crystal & space group & functional & minimum center-to-center spacing of two waveguides at a wavelength of 532 nm [nm] \\
\hline
monoclinic WCaSr2O6 & - & MPB, on r2SCAN with the gap of HSE06 & 930 \\
Mg5SeS4 & I4/mmm & MPB, on r2SCAN with the gap of HSE06 & 698 \\
Ga2AlN3 & Cmc21 & MPB, on r2SCAN with the gap of HSE06 & 790 \\
Ga2MgSiN4 & I-42m & MPB, on r2SCAN with the gap of HSE06 & 822 \\